| formula | space group | case | theory | remark | result | experimental value |
|---|---|---|---|---|---|---|
| rutile VO2 | - | - | rev-vdW-DF2 | not checked against measurements; has imaginary modes; open d shells are described poorly without a U | formation energy -2.5 eV/atom | formation enthalpy -2.46 eV/atom (tetragonal) |
| amorphous InGaZnO4 of low density (5.53 g/cm³) | - | O atom (bonded to 1 In, 1 Ga and 2 Zn; 3.92 Å from the defect) at an O vacancy holding one H (charge +1; as H on metal; the missing O was bonded to 3 Ga and 1 Zn; nearest metals Ga at 2.1 Å, Zn at 2.2 Å, Ga at 2.4 Å, Ga at 2.5 Å and Ga at 3.1 Å) | r2SCAN | not checked against measurements; a learned potential made the glass; the structure isn't a minimum in HSE06; without the cell's charged background, about 0.2 eV higher per unit of positive charge; with the core hole its sign may differ | initial-state O 1s binding-energy shift (relative to its element's mean in the defect-free film) 0.48 eV; initial-state O 1s binding-energy shift (relative to the same atom without the defect) 0.40 eV | - |
| Mo(110), with half a layer of O in threefold hollows (2×1) | - | Cl atom (in Cl3Si; bonded to Si; one of 3 alike) of reacted SiCl4 (split into Cl3Si (on O) and Cl (on Mo)), coverage 0.89 per nm² | r2SCAN ΔSCF on r2SCAN+rVV10 geometries | its lab check passed, but had no case like this; other products may be lower | core-level Cl 2p3/2 binding energy (from the Fermi level, calibrated to one measured line) 200.30 eV | - |
| isolated neutral K–I atom pair | - | lowest-energy spin-unrestricted solution found | scalar-relativistic PBE0 | unlike r2SCAN's | net number of unpaired spins (1.3 Å apart) 0.00 | - |
| reaction RuO(Cp)* → RuO* + (Cp)* on Ru(0001) | - | - | harmonic transition-state theory on r2SCAN+rVV10//rev-vdW-DF2 | the same calculation in rev-vdW-DF2 missed its lab check on barriers; only an estimate, as no saddle converged | log10 of the forward rate constant in s⁻¹ (200 °C) 4.0; log10 of the forward rate constant in s⁻¹ (300 °C) 5.5; log10 of the forward rate constant in s⁻¹ (400 °C) 6.6; log10 of the backward rate constant in s⁻¹ (300 °C, per site at unit coverages) 3.8 | - |
| β-Si3N4(0001) surface with 6.0 NH2 groups and 6.0 NH groups per nm² | - | etch step (*N)2(*NH)Si(OH) + HF(g) → (*N)2(*NH)SiF + H2O(g) (HF replacing OH), 1.50 nm² surface cell | HSE06-D3(BJ)//r2SCAN+rVV10 with a CCSD(T) cluster correction | not checked against measurements | adsorption energy before reaction (negative if bound) -0.62 eV; reaction energy (from the separated reactants to the separated products) -0.22 eV; reaction energy (from the separated reactants to the adsorbed products, before desorption) -0.68 eV; desorption energy of the gaseous product 0.47 eV | - |
| wurtzite AlN with Zn on 12.5% of the cation sites and W on 4.17% of the cation sites | - | stress-free, one quasi-random Al40Zn6W2N48 cell | HSE06 | - | static permittivity perpendicular to c (at fixed strain) 8.83; static permittivity along c (at fixed strain) 11.01 | - |
| SiBr4 adsorbed on bare Si(100), with buckled dimers (p(2×2)) | - | coverage 0.85 per nm², intact | RPBE-D3//r2SCAN+rVV10 | the same calculation in r2SCAN+rVV10 missed its lab check; at best metastable, as a reacted form is lower in r2SCAN+rVV10 | adsorption energy (negative if bound) -0.50 eV | - |
| dehydrated amorphous SiO2 with strained, exposed Si sites and 1.4 free OH/nm² | - | C atom (in C3H5O2; bonded to 3 H and C) of reacted EtCOOH (split into C3H5O2 (on Si) and H (on O)), areal coverage of 0.69 per square nanometer | HSE06 ΔSCF on r2SCAN+rVV10 geometries | not checked against measurements; one small patch, and a learned potential made the glass; the surface is metastable, as it has a lower form; other products may be lower | core-level C 1s binding-energy shift (relative to C bonded to 3 H and C in gaseous EtCOOH) 0.26 eV | - |
| WSi2 | - | [1-10]-oriented step edge on the (110) face, C11b structure, unreconstructed, one layer high, from the vicinal (3 3 -2) surface with terraces 11.7 Å wide, lowest-energy edge termination in PBEsol at midway chemical potentials, whose least coordinated atom is Si with 5 neighbours, with 1 more Si atom per period than the crystal and its terraces would have | PBEsol | - | lowering of the step energy by relaxation (per period) 91 meV; number of missing neighbours per period (within 3.13 Å, beyond the terraces') 4; step period 4.53 Å; step height 2.27 Å | - |
| Ge-H oxidation of GeF3-H by HO2⁻(aq) | - | microsolvated by 3 additional H2O, c(etchant) = 1 mol/L, oxidation in multiple steps | LC-ωPBE-D3(BJ)/SMD//B3LYP-D4 | this method missed its lab check; ωB97M-V's barriers for Ge and SiGe are far above those from measured etch rates | Gibbs energy barrier at 25 °C (largest rise from the reactants or any minimum reached first, even off the path) 133.9 kJ/mol; log10 of the Eyring rate per bond in s⁻¹ (25 °C, 1 mol/L of etchant) -10.7 | - |
| ZnTe | F-43m | Re on Zn's site, with the pure elements as reservoirs | r2SCAN+rVV10 with HSE06 band edges | not checked against measurements | formation energy with Fermi level in mid gap 4.65 eV; most stable charge with Fermi level in mid gap 0.00 e | - |
| otherwise clean Ge(001)-2×1 | - | reaction H* + Cl* → HCl(g) (recombinative desorption) at neighbouring atoms of two dimers in one row (Ge-H and Sn-Cl), 2.56 nm² cell | transition-state theory on RPBE//r2SCAN+rVV10 | r2SCAN+rVV10 missed its lab check on barriers; the products lie above the transition state; the saddle may be that of another motion | log10 of the rate constant of crossing the barrier in s⁻¹ (300 °C) 4.3; log10 of the rate constant of crossing the barrier in s⁻¹ (400 °C) 5.8; log10 of the rate constant of crossing the barrier in s⁻¹ (500 °C) 6.9 | - |
| rock salt AlN with Lu on 41.7% of the cation sites | - | stress-free, one quasi-random Al28Lu20N48 cell | PBEsol | not checked against measurements | lattice constant a 4.394 Å | - |
| C at the Σ5 (001) twist grain boundary in fcc Rh | - | one solute atom per 0.72 nm² | RPBE | the same calculation in r2SCAN missed its lab check | segregation energy from an interstitial site in bulk Rh (negative if bound) (most stable site) -0.46 eV | - |
| trigonal Pt2Ga3 | P-3m1 | r²SCAN geometry | LAK | - | product ρλ of resistivity and mean free path (constant mean free path, along a) 14.2 ×10⁻¹⁶ Ω m²; product ρλ of resistivity and mean free path (constant mean free path, along c) 28.1 ×10⁻¹⁶ Ω m²; product ρλ of resistivity and mean free path (constant mean free path, from the conductivity's mean over directions) 17.0 ×10⁻¹⁶ Ω m² | - |
| layer-doped Pca21 HfO2 (Al cation fraction 6.25%, adjacent cation planes parallel to the ab plane filled in succession, charge compensated by vacancies on 1.56% of the O sublattice) | - | Hf30Al2O63 cell at its equilibrium lattice parameters | r2SCAN+rVV10 | - | density 10.126 g/cm³; effective polar phonon frequency 305 cm-1 | - |
| transition-state structure for vapor-phase formation of MoO(CH2SiH2CH2SiH2Cl)Cl3 from MoOCl4 and cyclo-(CH2SiH2CH2SiH2) | - | singlet path; second reactant: a molecular model of a carbosilane ring of two Si; surface modeled: a low-k organosilicate | ωB97X-V | - | magnitude of the imaginary frequency 225 cm-1; total Hirshfeld charge on the first reactant's atoms -0.06 e | - |
| amorphous In2O3 | - | In atom (bonded to 6 O; 2.65 Å from the defect) at interstitial H (charge -1; as a hydroxyl; nearest metals In at 2.6 Å, In at 2.7 Å, In at 2.7 Å, In at 3.2 Å and In at 3.2 Å) | HSE06 on r2SCAN geometries | such values missed their lab check, which had only other elements; a learned potential made the glass; it may ionize in a larger cell; metals trap two of the electrons, and in HSE06 such forms are almost never as stable as charge +1; includes a lasting rearrangement of the glass | quadrupole coupling C_Q of ¹¹⁵In -228 MHz | - |
| a-InZnO (In:Zn = 1:3) | - | O atom (neighbours Zn at 1.92 Å (which has 3 O), Zn at 2.05 Å (4 O), Zn at 2.06 Å (4 O), In at 2.18 Å (5 O); 2.78 Å from the defect) at an O vacancy (charge +2; the missing O was bonded to 4 Zn; nearest metals Zn at 2.4 Å, Zn at 2.5 Å, Zn at 2.5 Å, Zn at 2.6 Å and Zn at 2.8 Å), spectrum broadened by 1 eV, photon energies calibrated using the experimental ZnO peak | r2SCAN with half a core hole | such values missed their lab check; a learned potential made the glass | onset of the O K-edge absorption (where the cross-section reaches 0.25 Mb) 531.54 eV; centroid of the O K-edge absorption (over 528 to 548 eV) 538.68 eV; peak energy of the O K-edge absorption (1st of 4 peaks) 534.5 eV; peak energy of the O K-edge absorption (2nd of 4 peaks) 540.5 eV; peak energy of the O K-edge absorption (3rd of 4 peaks) 543.2 eV; peak energy of the O K-edge absorption (4th of 4 peaks) 546.1 eV | - |
| Cu(111) with 1.1 I per nm² on its terrace | - | etch step *Cu + *I → CuI(g) (the Cu is an adatom, and takes I from the terrace), 0.88 nm² cell | rev-vdW-DF2//r2SCAN+rVV10 | not checked against measurements; a higher saddle may lie on the way | activation barrier 0.04 eV; reverse barrier (from the adsorbed products) 0.12 eV; overall barrier (largest rise from any state to a later one, desorption included) 2.58 eV | - |
| metal-ferroelectric-metal stack of (001)-oriented P4mm PbTiO3 and Pt(001) electrodes at zero bias | - | 13 cation planes thick, ending in PbO, fcc Pt strained to fit the film, abrupt single-domain model | LDA on r2SCAN+rVV10 geometries | not checked against measurements | out-of-plane electric field in the film (negative if it opposes the polarization) -1.4 MV/cm | - |
| monoclinic (P21/c) ZrO2 with Ga on 3.12% of the cation sites and Ta on 3.12% of the cation sites | - | stress-free, one quasi-random Zr30GaTaO64 cell | r2SCAN+rVV10 | - | monoclinic angle 99.0 degrees; volume per cation site 34.83 Å³ | - |
| isolated neutral H–Zr atom pair | - | lowest electronic state found, relative to the separated-atom limit | scalar-relativistic r2SCAN | not checked against measurements | interaction energy (0.25 Å apart) 529.2 eV; interaction energy (0.3 Å apart) 365.8 eV; interaction energy (0.35 Å apart) 265.0 eV | - |
| monoclinic HfO2 | P21/c | interstitial gold (Au_i), charge 0, spin 1/2, about C1 symmetry, nucleus: O with 3 Hf at 2.12 to 2.23 Å and 1 Au at 2.26 Å, 2.26 Å from the atom with the most spin | r2SCAN on HSE06 geometries | this charge is never the stable one | quadrupole coupling eQVzz/h of ¹⁷O -2.80 MHz; net spin on the atom (in its Voronoi cell) 0.186 electrons | - |
| RuI3* on mixed Ru/Si-terminated RuSi(110) (CsCl structure) | - | - | detailed balance with unit sticking on RPBE//rev-vdW-DF2 | the same calculation in rev-vdW-DF2 missed its lab check on binding energies | log10 of the desorption rate constant in s⁻¹ (200 °C) -15.9; log10 of the desorption rate constant in s⁻¹ (300 °C) -9.8; log10 of the desorption rate constant in s⁻¹ (400 °C) -5.5 | - |
| clean α-Al2O3(0001) surface | - | C atom (bonded to 3 H and C; one of 4 alike) of intact adsorbed SiH2(NEt2)2, areal coverage of 0.73 per square nanometer | HSE06 ΔSCF on r2SCAN+rVV10 geometries | its lab check passed, but had no case like this; partly dissociated, with a bond stretched by over 18% | core-level C 1s binding energy (from the vacuum level of the adsorbate-free surface, calibrated to one measured line) 289.72 eV | - |
| SiFI2* → SiI2* + F* on the Si/Ti-terminated C54-TiSi2(131) surface (lattice parameters a < b < c) | - | - | r2SCAN+rVV10//rev-vdW-DF2 | the same calculation in rev-vdW-DF2 missed its lab check; the barrier may be far too high, as the path may not begin at the reactant's lowest pose; further bonds break past the saddle | activation barrier from the adsorbed reactant 0.58 eV | - |
| NiSi | Pnma | jump of one host Si atom into a neighboring Si vacancy, 3.16 Å jump with fractional vector -0.5, 0, 0.33 | RPBE | not checked against measurements | energy barrier 1.41 eV | - |
| cubic Ir | Fm-3m | substitutional gold atom (Au_Ir) | PBEsol + defect scattering theory | spin-orbit coupling would change it | residual resistivity in the dilute limit 2.36 μΩ cm per at.% | - |
| amorphous In-Ga-Zn-O (In:Ga:Zn = 5:1:3) | - | O atom (bonded to 2 In, 1 Ga and 1 Zn at 1.95 to 2.32 Å), quenched structure 1, no defects | HSE06 on r2SCAN geometries | such values missed their lab check; a learned potential made the glass | quadrupole coupling C_Q of ¹⁷O 1.36 MHz | - |
| reaction HMe-amd* → Me-amd* + H* on Al/Sc-terminated Al3Sc(111) | - | HMe-amd: N,N'-dimethylacetamidine, Me-amd: N,N'-dimethylacetamidinate | RPBE//rev-vdW-DF2 | not checked against measurements | reaction energy (each species adsorbed separately) -0.36 eV | - |